Simulation summary

According to DFT (PBEsol), m-LaNbO$_4$ has a minimum distance from La to its nearest neighbors of 2.423 angstrom and a longest La bond length in the first coordination shell of 2.544 angstrom.